{"formula": "H2 adsorbed on Mo(110) precovered with 6.2 I per nm²", "case": "1.12 nm² cell", "xc": "RPBE//rev-vdW-DF2", "remark": "the same calculation in rev-vdW-DF2 missed its lab check on clean surfaces; it may split as it lands", "coverage-induced change in adsorption energy from the clean surface (positive if weaker) [eV]": 0.33}
{"formula": "Ru(dmpd)2 adsorbed on Ru(10-15) precovered with 11.8 H per nm²", "case": "1.69 nm² cell, dmpd: 2,4-dimethylpentadienyl", "xc": "rev-vdW-DF2", "remark": "this method missed its lab check on clean surfaces; an adsorbed state may be short-lived; it binds differently on the clean surface", "coverage-induced change in adsorption energy from the clean surface (positive if weaker) [eV]": 2.35}
{"formula": "CH₃CH₂I adsorbed on the Ir(111) surface with 3.1 preadsorbed acetylacetonate ligands per nm²", "case": "1.61 nm² cell, acac: acetylacetonate", "xc": "rev-vdW-DF2", "remark": "this method missed its lab check on clean surfaces; the layer has a lower arrangement that the search missed; the search may have missed a lower arrangement of the layer; the clean surface's cell may differ in width; it binds differently on the clean surface", "coverage-induced change in adsorption energy from the clean surface (positive if weaker) [eV]": 0.79}
{"formula": "COOH adsorbed on Rh(111) precovered with 1.9 acac per nm²", "case": "1.57 nm² cell, acac: acetylacetonate", "xc": "optB88-vdW//rev-vdW-DF2", "remark": "the same calculation in rev-vdW-DF2 missed its lab check on clean surfaces; the clean surface's cell may differ in width", "coverage-induced change in adsorption energy from the clean surface (positive if weaker) [eV]": -0.40}
{"formula": "SiHCl2 adsorbed on Ni/Si-terminated NiSi(111) precovered with 1.9 (EtCp) per nm²", "case": "1.54 nm² cell", "xc": "rev-vdW-DF2", "remark": "this method missed its lab check on clean surfaces; the clean surface's cell may differ in width", "coverage-induced change in adsorption energy from the clean surface (positive if weaker) [eV]": -0.13}